We ran r²SCAN-D4//ωB97X-D3(BJ) on the gas-phase dissociative electron attachment e⁻ + Zr(NH2)3(NMe2) → Zr(NH2)3⁻ + NMe2 (remark: not checked against measurements) and found that its 0 K thermochemical threshold energy is 3.49 eV.

We ran TASK on vacant O site near the boundary between Al2O3 and GaN(0001) (amorphous Al2O3 side of interface 1, 0.8 Å in, GaN Ga face (0001), bonded to 2 Al + 1 Ga) (remark: one site in one model; a lower structure may be missing; the same calculation in HSE06 missed its lab check) and found that its defect effective U parameter centered on charge state +1 is -0.52 eV.

We ran scalar-relativistic Hartree-Fock on a neutral Xe atom interacting with a neutral Hg atom in vacuum (lowest-lying state found, classical elastic scattering, repulsive part of the interaction, vs. relative kinetic energy) (remark: not checked against measurements) and found that its transport cross-section σtr at E = 100 eV is 6.19 Å², its transport cross-section σtr at E = 300 eV is 4.03 Å², its transport cross-section σtr at E = 1000 eV is 2.35 Å² and its transport cross-section σtr at E = 3000 eV is 1.31 Å².

When the reaction O-H* + Ru(tmm)(CO)3 → O-Ru(CO)3(tmm·H)* (Ru(tmm)(CO)3 = tricarbonyl(trimethylenemethane)ruthenium) at a full inhibitor layer of butylphosphonic acid (bound by BuPO3H2 + OH* → PC4H10O3* + H2O; 3.4 per nm²) on amorphous SiO2 with 4.1 OH per nm² (1.45 nm² cell, gas at 10 Pa) is calculated with transition-state theory on rev-vdW-DF2//r²SCAN+rVV10 (remark: not checked against measurements; a structure isn't fully relaxed; from a constrained structure, not a true saddle; one patch of a glass that a learned potential made; the final products' energy is unknown; the slab has a lower form; with estimated vibrations), the log10 of the net rate per site in s⁻¹ at 150 °C, ignoring competing reactions is -39.5, the log10 of the net rate per site in s⁻¹ at 250 °C, ignoring competing reactions is -32.3 and the log10 of the net rate per site in s⁻¹ at 350 °C, ignoring competing reactions is -27.4.

When Rh at an interstitial site in diamond cubic silicon (M_tot = 1 μ_B at q = 0, M_tot = 0 μ_B at q = -1) is calculated with r2SCAN (remark: such values missed their lab check), the emission FWHM at 0 K for hole capture in charge state -1 is 0.08 eV.

When the reaction Hf(NMe2)4 → C8H23HfN4* + H* (by C-H scission; Hf(NMe2)4 = tetrakis(dimethylamido)hafnium) at a full inhibitor layer of aniline (bound by aniline + OH* → C6H6N* + H2O; 3.8 per nm²), less one molecule per cell, on non-crystalline RuO2 skin on Ru(0001) carrying 3.8 OH groups per nm² (native oxide of ruthenium, modelled) (at a gas pressure of 10 Pa, in a 1.57 nm² simulation cell) is calculated with transition-state theory on optB88-vdW//r²SCAN+rVV10 (remark: not checked against measurements; its electronic state is in doubt; one patch of a glass that a learned potential made; with estimated vibrations), the base-10 logarithm of the unimolecular rate constant from the adsorbed state in s⁻¹ at 250 °C is 2.8.

When gaseous Rh(Me-amd) (name: (N,N'-dimethylacetamidinato)rhodium) is calculated with ωB97M-V without VV10//ωB97X-D3(BJ) (remark: not checked against measurements; a ground state's spin is unsure), the isotropic static electronic polarizability is 15.4 Å^3.

We ran r2SCAN on Ru substituting for Ti in titanium diboride in P6/mmm, hexagonal (remark: not checked against measurements; may not be converged with the cell's size) and found that its solution energy of Ru relative to bulk Ru and bulk Ti is 4.09 eV.

When the Ba-Ga-Al compound Ba3Ga2Al3 in P6_3/mmc, hexagonal (r2SCAN lattice parameters and atomic positions) is calculated with r²SCAN + Boltzmann transport with a constant mean free path (remark: this method missed its lab check), the single-band carrier concentration at 295 K from the absolute value of the mean RH is 0.720 ×10²² cm⁻³ and the μH(295 K) per nm of mean free path is 2.81 cm2/V·s.

We ran optB88-vdW//rev-vdW-DF2 on CH3CH2CH/γ-TiAl(110) (Al-terminated) (remark: the same calculation in rev-vdW-DF2 missed its lab check) and found that its ΔE_form (ref. CH4(g) and H2(g)) is 1.84 eV.

When the gas-phase ion-pair formation e⁻ + C3F8 → n-C3F7⁺ + F⁻ + e⁻ (parent molecule: octafluoropropane) is calculated with ωB97M-V//ωB97X-D3(BJ) (remark: not checked against measurements), the 0 K thermochemical threshold energy is 11.03 eV.

When an isolated pair of neutral P and W atoms (lowest electronic state found, spin-unrestricted) is calculated with scalar-relativistic ωB97M-V (remark: unlike r2SCAN's), the number of spin-up minus spin-down electrons with the atoms 1.2 Å apart is 3, the number of spin-up minus spin-down electrons with the atoms 1.3 Å apart is 3 and the number of spin-up minus spin-down electrons with the atoms 1.6 Å apart is 1.

When c-C(CH3)CH2CH2CH2CH on Al3Sc(111) with mixed Al/Sc termination is calculated with RPBE//rev-vdW-DF2 (remark: the same calculation in rev-vdW-DF2 missed its lab check), the energy of adsorption (negative = exothermic) is 0.19 eV and the ΔE_form (ref. CH4(g) and H2(g)) is 6.16 eV.

We ran HSE06 on r²SCAN geometries on crystalline Si3Ge (P-4m2) with 7.5×10²⁰ cm⁻³ of Bi impurities at 6.25% Ge-site occupancy (neutral dopants arranged periodically in an ordered alloy, fixed undoped r2SCAN cell, without spin-orbit interaction) (remark: this method missed its lab check) and found that its computed Eg(doped) − Eg(undoped), taken between host-like band edges is -0.226 eV.

We ran ωB97M-V without VV10//ωB97X-D3(BJ) on gaseous OCH3 (name: methoxy radical) (remark: not checked against measurements) and found that its isotropic static electronic polarizability is 3.03 Å^3.

When a neutral Be atom interacting with a neutral C atom in vacuum (lowest-lying state found, classical elastic scattering, repulsive part of the interaction, vs. relative kinetic energy) is calculated with scalar-relativistic MP2 (remark: not checked against measurements), the transport cross-section σtr at E = 100 eV is 0.906 Å², the transport cross-section σtr at E = 300 eV is 0.384 Å², the transport cross-section σtr at E = 1000 eV is 0.130 Å² and the transport cross-section σtr at E = 3000 eV is 0.0365 Å².